Calculated properties

With rev-vdW-DF2, we obtain for H in place of one Si atom in the top plane of the Si-terminated C49-TiSi2(021) surface (axes a < c < b, H sits at the side of the vacancy, whose formation is included) (remark: the real surface would probably be partly covered by its own adatoms) a height of H relative to the top atomic plane of the clean surface of -0.06 Å, a Δr(H) relative to the lattice site of 1.71 Å, a d_min(H–Ti) of 1.93 Å, a QTAIM charge of H of -0.50 e and a maximum host-atom displacement of 0.21 Å.